Calculated properties

[HSE06 on r2SCAN+rVV10 geometries] wurtzite AlN alloyed with Mg and Zr at 8.33% and 8.33% of the cation sites, respectively, (0001) layer, -1% biaxial strain, one quasi-random Al40Mg4Zr4N48 structure, lowest polarization-inversion path found with no constraint on the path, 48 formula units: theoretical band gap (at the transition state) = 3.79 eV
[HSE06 on r2SCAN+rVV10 geometries] Be/Hf co-doped zinc-blende GaN (4.17% Be and 4.17% Hf, as fractions of cation sites), 0 GPa, Ga44Be2Hf2N48 quasirandom supercell, single configuration (remark: this method missed its lab check): theoretical band gap (counting any defect levels) = 3.05 eV
[HSE06 on r2SCAN+rVV10 geometries] sodium and scandium co-doped ZnO, rocksalt phase, at 25% and 25% of the cation sites, respectively, 0 GPa, Zn24Na12Sc12O48 quasirandom supercell, single configuration (remark: this method missed its lab check): theoretical band gap (counting any defect levels) = 4.07 eV
[HSE06 on r2SCAN+rVV10 geometries] Pca2₁ Hf0.5Zr0.5O2 with 6.25% Tb on cation sites, compensated by vacancies on 1.56% of O sites, zero stress, single Hf15Zr15Tb2O63 SQS, homogeneous polarization switching via Pbcm, O ions crossing the cation planes (remark: 4f levels left out): theoretical band gap (at the transition state) = 4.88 eV
[HSE06 on r2SCAN+rVV10 geometries] Pca2₁ Hf0.5Zr0.5O2 with 6.25% Sr on cation sites, compensated by vacancies on 3.12% of O sites, (001) layer, +2% biaxial strain, one quasi-random Hf15Zr15Sr2O62 structure, lowest polarization-inversion path found with no constraint on the path, 32 formula units: theoretical band gap (at the transition state) = 5.33 eV
[HSE06 on r2SCAN+rVV10 geometries] ZnS in the NaCl (B1) structure containing 50% magnesium on the metal sites, 0 GPa, Zn24Mg24S48 quasirandom supercell, single configuration (remark: this method missed its lab check): theoretical band gap (counting any defect levels) = 1.79 eV
[HSE06 on r2SCAN+rVV10 geometries] rutile polymorph of TiO2, commensurately strained (101) thin film on SnO2, film space group P1 (remark: not checked against measurements): theoretical band gap = 3.59 eV
[LDA] tetragonal (P42/nmc) HfO2 with Ca on 3.12% of the cation sites and W on 3.12% of the cation sites, stress-free, one quasi-random Hf30CaWO64 cell (remark: not checked against measurements; the tetragonal cell is distorted, and is tetragonal only on average): theoretical band gap (counting any defect levels) = 2.75 eV
[HSE06 on r2SCAN+rVV10 geometries] Pca2₁ Hf0.75Zr0.25O2 with 12.5% Y on cation sites, compensated by vacancies on 3.12% of O sites, 0 GPa, Hf21Zr7Y4O62 quasirandom supercell, single configuration (remark: not checked against measurements): theoretical band gap (counting any defect levels) = 5.39 eV
[HSE06 on r2SCAN+rVV10 geometries] wurtzite AlN alloyed with Be and Si at 8.33% and 8.33% of the cation sites, respectively, zero external stress, single Al40Be4Si4N48 SQS cell, concerted ferroelectric switching via layered hexagonal geometry: theoretical band gap (at the transition state) = 4.46 eV
[HSE06 on r2SCAN+rVV10 geometries] wurtzite AlN alloyed with Ca and Hf at 16.7% and 16.7% of the cation sites, respectively, (0001) layer, -2% biaxial strain, one quasi-random Al32Ca8Hf8N48 structure, lowest polarization-inversion path found with no constraint on the path, 48 formula units: theoretical band gap (at the transition state) = 3.09 eV
[r2SCAN] layered hexagonal Al0.67Sc0.33N alloyed with Y (16.7% of the cation sublattice), flat layers imposed, in-plane lattice fixed to that of wurtzite (0001) at +1% biaxial strain, one Al24Sc16Y8N48 special quasirandom structure (remark: the same calculation in HSE06 missed its lab check): theoretical band gap (counting any defect levels) = 1.37 eV
[optB86b-vdW] antiparallel bilayer of H-WTe2 on ZrS2 in AbC BaB stacking, sites labeled bottom to top, uppercase for anions and lowercase for cations, strained to the same lattice parameter (remark: not checked against measurements; rough, as the gap is nearly or fully closed; a negative gap means that bands overlap): theoretical band gap = -0.16 eV
[HSE06 on r2SCAN+rVV10 geometries] antipolar orthorhombic (Pbca) ZrO2 with La on 6.25% of the cation sites and Ta on 6.25% of the cation sites, clamped to the polar phase's (001) plane at 0% biaxial strain, in its own lowest orientation, one quasi-random Zr28La2Ta2O64 cell (remark: not checked against measurements): theoretical band gap (counting any defect levels) = 5.13 eV
[r2SCAN+rVV10] lanthanum- and potassium-codoped perovskite CaTiO3, 1 La and 1 K for Ca per 8 formula units, lowest arrangement found, stress-free, space group R3 (remark: not checked against measurements): theoretical band gap = 3.00 eV
[optB86b-vdW] a bilayer of ZrSSe (S-Zr-Se from the bottom) on HfSe2 in AbC AcB stacking, sites lettered from the bottom, anions in capitals, strained to a common lattice (remark: not checked against measurements): theoretical band gap = 0.26 eV
[HSE06 on r2SCAN+rVV10 geometries] HfO2:Y (tetragonal P42/nmc, 12.5 cat.% Y, compensating V_O at 3.12% of O sites, dopants sequentially filling adjacent cation planes ⊥ polar-phase c axis), relaxed lattice, Hf28Y4O62 simulation cell (remark: not checked against measurements; the tetragonal cell is distorted, and is tetragonal only on average): theoretical band gap (counting any defect levels) = 5.96 eV
[HSE06 on r2SCAN+rVV10 geometries] Pca2₁ HfO2 with 12.5% Sc on cation sites, compensated by vacancies on 3.12% of O sites, epitaxially strained to the (111) plane of the polar phase at -2% biaxial strain, in its own lowest-energy orientation, single Hf28Sc4O62 SQS (remark: not checked against measurements): theoretical band gap (counting any defect levels) = 5.54 eV
[HSE06 on r2SCAN+rVV10 geometries] anion-substituted WZ Zn0.67Mg0.33O ([S] = 8.33% of anions), fully relaxed, one Zn32Mg16O44S4 SQS, lowest unconstrained polarization switching pathway found for 48 f.u.: theoretical band gap (at the transition state) = 3.11 eV
[HSE06 on r2SCAN+rVV10 geometries] anion-substituted WZ GaN ([P] = 4.17% of anions), relaxed lattice, Ga48P2N46 simulation cell (remark: this method missed its lab check): theoretical band gap (counting any defect levels) = 2.84 eV
[HSE06 on r2SCAN+rVV10 geometries] Ho-doped antipolar orthorhombic Pbca HfO2 with 18.8% Ho on the cation sites and 4.69% charge-compensating O vacancies on the O sites, 0 GPa, Hf26Ho6O61 quasirandom supercell, single configuration (remark: not checked against measurements; a more distorted form of the stress-free antipolar phase is lower; 4f levels left out): theoretical band gap (counting any defect levels) = 5.57 eV
[DD-PBE0 on r2SCAN+rVV10 geometries] BaZrO3 (perovskite, 8 f.u. cell, 4 Hf in place of Zr), space group P42/mmc, single quasi-random configuration, relaxed stress-free cell (remark: not checked against measurements): theoretical band gap = 5.27 eV
[HSE06 on r2SCAN+rVV10 geometries] polar orthorhombic (Pca21) HfO2 with Y on 3.12% of the cation sites and H on 1.56% of the anion sites, stress-free, one quasi-random Hf31YO63H cell, uniform polarization reversal with oxygen crossing the cation planes, through Pbcm: theoretical band gap (at the transition state) = 5.91 eV
[HSE06 on r2SCAN+rVV10 geometries] vacancy-compensated Mg-doped wurtzite AlN (Mg on 6.25% of cation sites, vacancies on 2.08% of N sites), 0 GPa, Al45Mg3N47 quasirandom supercell, single configuration (remark: this method missed its lab check): theoretical band gap (counting any defect levels) = 2.53 eV
[HSE06 on r2SCAN+rVV10 geometries] HfO2 + 6.25 at.% Sc + 6.25 at.% P (cation basis), orthorhombic Pbca, antipolar, 0 GPa, Hf28Sc2P2O64 quasirandom supercell, single configuration (remark: not checked against measurements): theoretical band gap (counting any defect levels) = 5.45 eV
[r2SCAN+rVV10] parallel bilayer of CdI2-type ZnCl2 on GaS in AbbA CaB stacking, sites labeled bottom to top, uppercase for anions and lowercase for cations, strained to the same lattice parameter (remark: not checked against measurements): theoretical band gap = 2.77 eV
[HSE06 on r2SCAN+rVV10 geometries] Pr-doped monoclinic ZrO2 (P21/c) with Pr on 18.8% of cation sites and charge-compensating vacancies on 4.69% of O sites, 0 GPa, Zr26Pr6O61 quasirandom supercell, single configuration (remark: not checked against measurements; 4f levels left out): theoretical band gap (counting any defect levels) = 5.32 eV
[r2SCAN+rVV10] antipolar orthorhombic ZrO2 (Pbca) with 3.12 cat.% La, 3.12 cat.% Sc and charge-compensating oxygen vacancies (1.56% of O sites), 0 GPa, Zr30LaScO63 quasirandom supercell, single configuration (remark: not checked against measurements): theoretical band gap (counting any defect levels) = 3.98 eV
[r2SCAN] HfO2 + 6.25 at.% Al + 3.12 at.% W (cation basis), orthorhombic Pbca, antipolar, 0 GPa, Hf29Al2WO64 quasirandom supercell, single configuration (remark: not checked against measurements): theoretical band gap (counting any defect levels) = 2.99 eV
[LDA] perovskite BaZrO3 with 1 Sc for Zr and 1 interstitial H in 8 formula units, lowest arrangement found, stress-free, space group Pm (remark: not checked against measurements): theoretical band gap = 3.22 eV
[rev-vdW-DF2] PtSe2 monolayer on a polar CuBiP2Se6 monolayer, (√3×√3)R30° on (1×1), polar layer strained to fit, with PtSe2 on its Cu-bearing face and its dipole pointing toward that face (remark: not checked against measurements): theoretical band gap = 1.07 eV
[LDA] lutetium-doped tetragonal HfO2 (space group P42/nmc) with Lu on 6.25% of its cation sites and compensating vacancies on 1.56% of its O sites, epitaxially strained to the (001) plane of the polar phase at -2% biaxial strain, in its own lowest-energy orientation, single Hf30Lu2O63 SQS (remark: not checked against measurements): theoretical band gap (counting any defect levels) = 4.06 eV